r2SCAN run on amorphous indium gallium zinc oxide with an atomic ratio of In:Ga:Zn = 2:3:1, 13 O atoms (those within 4 Å of the defect) at an O vacancy holding one H (charge +1; as H on metal; the missing O was bonded to 2 In, 1 Ga and 1 Zn; nearest metals Ga at 1.8 Å, In at 2.1 Å, Zn at 2.5 Å, In at 2.5 Å and In at 3.6 Å) (remark: not checked against measurements; a learned potential made the glass; without the cell's charged background, about 0.2 eV higher per unit of positive charge) finished: site-averaged initial-state O 1s CLBE shift relative to the same sites without the defect = 0.17 eV
r2SCAN run on amorphous In-Ga-Zn oxide (In:Ga:Zn = 1:4:1), 14 non-hydroxyl O atoms (those within 4 Å of the defect) at interstitial H (charge -1; as a hydroxyl; nearest metals Ga at 2.4 Å, Ga at 2.4 Å, Ga at 2.4 Å, Ga at 2.5 Å and Ga at 2.8 Å) (remark: not checked against measurements; a learned potential made the glass; it may ionize in a larger cell; metals trap two of the electrons, and in HSE06 such forms are almost never as stable as charge +1; without the cell's charged background, about 0.2 eV higher per unit of positive charge) finished: site-averaged initial-state O 1s CLBE shift relative to the same sites without the defect = -0.07 eV
r2SCAN run on amorphous InGaZnO4, 13 O atoms (those within 4 Å of the defect) at interstitial H (charge -1; as H on metal; nearest metals In at 1.8 Å, Zn at 2.0 Å, Ga at 2.9 Å, Ga at 3.0 Å and Ga at 3.2 Å) (remark: not checked against measurements; a learned potential made the glass; usually not the lowest form at this charge; includes a lasting rearrangement of the glass; without the cell's charged background, about 0.2 eV higher per unit of positive charge) finished: site-averaged initial-state O 1s CLBE shift relative to the same sites without the defect = 0.00 eV
r2SCAN run on amorphous oxide of In and Zn in the atomic ratio 1:3, 11 non-hydroxyl O atoms (those within 4 Å of the defect) at interstitial H (charge +1; as a hydroxyl; nearest metals Zn at 2.5 Å, Zn at 2.5 Å, Zn at 2.6 Å, Zn at 2.6 Å and Zn at 2.6 Å) (remark: not checked against measurements; a learned potential made the glass; includes a lasting rearrangement of the glass; without the cell's charged background, about 0.2 eV higher per unit of positive charge) finished: site-averaged initial-state O 1s CLBE shift relative to the same sites without the defect = 0.11 eV
PBEsol on HSE06 geometries run on HfO2/SiO2 on Si(001) (model 2), model's 25 O atoms bonded to two Si in the amorphous SiO2 on the channel's lower face in a stack (remark: atoms' shifts narrowly missed their lab check; one small model of the interface; includes this model's interface dipole) finished: mean initial-state O 1s binding energy relative to its average within the amorphous SiO2 film on the top face of the channel = -0.43 eV, minimum initial-state ΔBE(O 1s) vs. the interior average of the amorphous SiO2 on top of the channel = -0.83 eV, O 1s initial-state CLS, maximum (ref. mean line inside a-SiO2 on top channel face) = 0.05 eV
PBEsol on r²SCAN geometries run on TaN(001)–amorphous HfO2–TaN(001) junction, model's 11 O atoms bonded to two Hf and one Ta in the amorphous HfO2 in a stack (remark: atoms' shifts narrowly missed their lab check; one small model of the interface; the shift's zero is unsure by a few tenths of an eV) finished: average initial-state O 1s chemical shift referenced to the mean peak position in amorphous HfO2 between 3 and 5.5 Å from the metal = -0.03 eV, lowest O 1s binding energy shift in the initial-state approximation, relative to the average binding energy in amorphous HfO2 at 3–5.5 Å from the metal = -0.31 eV, highest O 1s binding energy shift without final-state screening, with zero at the mean line in amorphous HfO2 at a distance of 3 to 5.5 Å from the metal = 0.17 eV
r2SCAN run on amorphous oxide of Ga and Zn in the atomic ratio 1:1, 10 O atoms (those within 4 Å of the defect) at an O vacancy (charge 0; the missing O was bonded to 2 Ga and 2 Zn; nearest metals Ga at 1.4 Å, Ga at 1.6 Å, Zn at 2.3 Å, Zn at 2.8 Å and Zn at 2.9 Å) (remark: not checked against measurements; a learned potential made the glass) finished: site-averaged initial-state O 1s CLBE shift relative to the same sites without the defect = 0.02 eV
r2SCAN run on amorphous oxide of In and Ga in the atomic ratio 1:2, 11 non-hydroxyl O atoms (those within 4 Å of the defect) at interstitial H (charge +1; as a hydroxyl; nearest metals Ga at 2.3 Å, In at 2.5 Å, Ga at 2.7 Å, Ga at 2.8 Å and In at 3.1 Å) (remark: not checked against measurements; a learned potential made the glass; without the cell's charged background, about 0.2 eV higher per unit of positive charge) finished: site-averaged initial-state O 1s CLBE shift relative to the same sites without the defect = 0.04 eV
r2SCAN run on amorphous In-Zn oxide (In:Zn = 2:1), 19 O atoms (those within 4 Å of the defect) at an O vacancy holding two H (charge 0; as two H on metals; the missing O was bonded to 4 In; nearest metals In at 2.1 Å, In at 2.2 Å, In at 2.7 Å, In at 3.0 Å and In at 3.5 Å) (remark: not checked against measurements; a learned potential made the glass; the structure isn't a minimum in HSE06) finished: site-averaged initial-state O 1s CLBE shift relative to the same sites without the defect = 0.00 eV
r2SCAN run on amorphous indium gallium zinc oxide with an atomic ratio of In:Ga:Zn = 1:3:6, 11 non-hydroxyl O atoms (those within 4 Å of the defect) at interstitial H (charge +1; as a hydroxyl; nearest metals Ga at 2.4 Å, Zn at 2.6 Å, Zn at 2.7 Å, Zn at 2.8 Å and Ga at 3.2 Å) (remark: not checked against measurements; a learned potential made the glass; without the cell's charged background, about 0.2 eV higher per unit of positive charge) finished: site-averaged initial-state O 1s CLBE shift relative to the same sites without the defect = 0.07 eV
r2SCAN run on amorphous oxide of In and Zn in the atomic ratio 5:1, 13 O atoms (those within 4 Å of the defect) at an O vacancy (charge +2; the missing O was bonded to 4 In and 1 Zn; nearest metals Zn at 2.2 Å, In at 2.5 Å, In at 2.6 Å, In at 2.7 Å and In at 2.8 Å) (remark: not checked against measurements; a learned potential made the glass; without the cell's charged background, about 0.2 eV higher per unit of positive charge) finished: site-averaged initial-state O 1s CLBE shift relative to the same sites without the defect = 0.30 eV
r2SCAN run on amorphous Ga2O3, 11 O atoms (those within 4 Å of the defect) at interstitial H (charge -1; as H on metal; nearest metals Ga at 1.6 Å, Ga at 1.7 Å, Ga at 2.5 Å, Ga at 2.6 Å and Ga at 3.2 Å) (remark: not checked against measurements; a learned potential made the glass; usually not the lowest form at this charge; without the cell's charged background, about 0.2 eV higher per unit of positive charge) finished: site-averaged initial-state O 1s CLBE shift relative to the same sites without the defect = -0.28 eV
r2SCAN run on amorphous indium gallium zinc oxide with an atomic ratio of In:Ga:Zn = 2:2:1, 12 O atoms (those within 4 Å of the defect) at interstitial H (charge -1; as H on metal; nearest metals Zn at 1.6 Å, In at 2.3 Å, In at 2.6 Å, Ga at 3.4 Å and In at 3.6 Å) (remark: not checked against measurements; a learned potential made the glass; usually not the lowest form at this charge; without the cell's charged background, about 0.2 eV higher per unit of positive charge) finished: site-averaged initial-state O 1s CLBE shift relative to the same sites without the defect = -0.04 eV
PBEsol on r²SCAN geometries run on W(110)/a-SiO2/W(110) stack with 1.8 extra O atoms per nm², model's 4 O atoms bonded to two W and one Si in the amorphous SiO2 in a stack (remark: atoms' shifts narrowly missed their lab check; one small model of the interface; the stack has a lower, rebuilt form; the shift's zero is unsure by a few tenths of an eV) finished: average initial-state O 1s chemical shift referenced to the mean peak position in amorphous SiO2 between 3 and 5.5 Å from the metal = 0.30 eV, lowest O 1s binding energy shift in the initial-state approximation, relative to the average binding energy in amorphous SiO2 at 3–5.5 Å from the metal = 0.20 eV, highest O 1s binding energy shift without final-state screening, with zero at the mean line in amorphous SiO2 at a distance of 3 to 5.5 Å from the metal = 0.34 eV
r2SCAN run on amorphous In2O3, 12 O atoms (those within 4 Å of the defect) at an O vacancy holding one H (charge +1; as H on metal; the missing O was bonded to 4 In; nearest metals In at 2.0 Å, In at 2.1 Å, In at 2.4 Å, In at 2.4 Å and In at 3.7 Å) (remark: not checked against measurements; a learned potential made the glass; without the cell's charged background, about 0.2 eV higher per unit of positive charge) finished: site-averaged initial-state O 1s CLBE shift relative to the same sites without the defect = 0.19 eV
r2SCAN run on amorphous oxide of In and Zn in the atomic ratio 1:1, 12 O atoms (those within 4 Å of the defect) at interstitial H (charge -1; as H on metal; nearest metals Zn at 1.7 Å, Zn at 1.8 Å, In at 2.2 Å, Zn at 3.3 Å and Zn at 3.3 Å) (remark: not checked against measurements; a learned potential made the glass; usually not the lowest form at this charge; includes a lasting rearrangement of the glass; without the cell's charged background, about 0.2 eV higher per unit of positive charge) finished: site-averaged initial-state O 1s CLBE shift relative to the same sites without the defect = -0.12 eV
PBEsol on HSE06 geometries run on amorphous Al2O3 on amorphous InGaZn4O7, model's 6 O atoms bonded to two In and two Zn in the amorphous InGaZn4O7 in a stack (remark: atoms' shifts narrowly missed their lab check; one small model of the interface) finished: mean O 1s chemical shift (initial state) from the average binding energy in the bulk-like region of the amorphous InGaZn4O7 = 0.18 eV, minimum initial-state O 1s core-level shift relative to the mean line inside the amorphous InGaZn4O7 = -0.47 eV, highest initial-state contribution to the oxygen 1s binding-energy shift relative to the mean line inside the a-InGaZn4O7 = 0.59 eV
PBEsol on r²SCAN geometries run on W(001)/orthorhombic Hf0.5Zr0.5O2/W(001) stack, model's 10 O atoms bonded to two Zr and one W in the orthorhombic Hf0.5Zr0.5O2 in a stack (remark: atoms' shifts narrowly missed their lab check; one small model of the interface; the shift's zero is unsure by a few tenths of an eV) finished: mean initial-state O 1s binding-energy shift (relative to the mean line 3 to 5.5 Å from the metal in the orthorhombic Hf0.5Zr0.5O2) = 0.10 eV, lowest initial-state O 1s binding-energy shift (relative to the mean line 3 to 5.5 Å from the metal in the orthorhombic Hf0.5Zr0.5O2) = -0.04 eV, highest initial-state O 1s binding-energy shift (relative to the mean line 3 to 5.5 Å from the metal in the orthorhombic Hf0.5Zr0.5O2) = 0.35 eV
r2SCAN run on amorphous In-Ga-Zn oxide (In:Ga:Zn = 4:2:3), 11 O atoms (those within 4 Å of the defect) at an O vacancy (charge +2; the missing O was bonded to 2 In and 2 Ga; nearest metals Ga at 2.3 Å, In at 2.3 Å, Ga at 2.6 Å, In at 2.6 Å and In at 3.4 Å) (remark: not checked against measurements; a learned potential made the glass; without the cell's charged background, about 0.2 eV higher per unit of positive charge) finished: site-averaged initial-state O 1s CLBE shift relative to the same sites without the defect = 0.29 eV
r2SCAN run on amorphous indium gallium zinc oxide with an atomic ratio of In:Ga:Zn = 1:1:2, 11 O atoms (those within 4 Å of the defect) at an O vacancy (charge +2; the missing O was bonded to 2 Ga and 1 Zn; nearest metals Zn at 1.9 Å, Ga at 2.2 Å, Zn at 2.5 Å, Zn at 2.6 Å and Ga at 2.9 Å) (remark: not checked against measurements; a learned potential made the glass; includes a lasting rearrangement of the glass; without the cell's charged background, about 0.2 eV higher per unit of positive charge) finished: site-averaged initial-state O 1s CLBE shift relative to the same sites without the defect = 0.27 eV
r2SCAN run on amorphous indium gallium zinc oxide with an atomic ratio of In:Ga:Zn = 3:1:2, 12 O atoms (those within 4 Å of the defect) at an O vacancy (charge 0; the missing O was bonded to 4 In; nearest metals In at 1.7 Å, In at 2.1 Å, In at 2.2 Å, In at 2.4 Å and Ga at 3.4 Å) (remark: not checked against measurements; a learned potential made the glass; includes a lasting rearrangement of the glass) finished: site-averaged initial-state O 1s CLBE shift relative to the same sites without the defect = -0.14 eV
PBEsol on r²SCAN geometries run on SiO2 (amorphous) between the (111) faces of two platinum electrodes, model's 3 O atoms bonded to two Pt and one Si in the amorphous SiO2 in a stack (remark: atoms' shifts narrowly missed their lab check; one small model of the interface; the stack has a lower, rebuilt form; the shift's zero is unsure by a few tenths of an eV) finished: average initial-state O 1s chemical shift referenced to the mean peak position in amorphous SiO2 between 3 and 5.5 Å from the metal = 0.62 eV, lowest O 1s binding energy shift in the initial-state approximation, relative to the average binding energy in amorphous SiO2 at 3–5.5 Å from the metal = 0.44 eV, highest O 1s binding energy shift without final-state screening, with zero at the mean line in amorphous SiO2 at a distance of 3 to 5.5 Å from the metal = 0.83 eV
PBEsol on HSE06+D3(BJ) geometries run on amorphous Al2O3 layer on the SnO(001) substrate, model's 61 O atoms bonded to three Al in the amorphous Al2O3 in a stack (remark: atoms' shifts narrowly missed their lab check; one small model of the interface; includes this model's interface dipole) finished: mean initial-state ΔBE(O 1s) relative to the SnO interior average = -0.50 eV, min. initial-state O 1s CLS (vs. SnO interior average) = -1.45 eV, max. initial-state O 1s CLS (vs. SnO-interior average) = 0.40 eV
r2SCAN run on amorphous indium gallium zinc oxide with an atomic ratio of In:Ga:Zn = 3:1:1, 17 non-hydroxyl O atoms (those within 4 Å of the defect) at an O vacancy holding two H (charge +2; as one H on metal and a hydroxyl; the missing O was bonded to 3 In and 1 Ga; nearest metals Ga at 1.7 Å, In at 2.3 Å, In at 2.6 Å, In at 2.9 Å and In at 3.3 Å) (remark: not checked against measurements; a learned potential made the glass; without the cell's charged background, about 0.2 eV higher per unit of positive charge) finished: site-averaged initial-state O 1s CLBE shift relative to the same sites without the defect = 0.10 eV